Simulation summary

Compound	System	Theory	Remark	Log10 of the net rate per site in s⁻¹, ignoring competing reactions (150 °C)	Log10 of the net rate per site in s⁻¹, ignoring competing reactions (250 °C)	Log10 of the net rate per site in s⁻¹, ignoring competing reactions (350 °C)
a-HfO2 (6.7 OH/nm²)	reaction HfCl4 → HfCl3* + Cl* at a full inhibitor layer of butylphosphonic acid (bound by BuPO3H2 + OH* → PC4H10O3* + H2O; 3.3 per nm²), 1.19 nm² cell, gas at 10 Pa	transition-state theory on HSE06-D3(BJ)//r2SCAN+rVV10	not checked against measurements; a lower path may exist; from a constrained structure, not a true saddle; one patch of a glass that a learned potential made; the product can fall back, so it assumes a further step that takes 1 s; the top may be a constrained point on the way into the layer; with estimated vibrations	0.4	-0.5	-2.5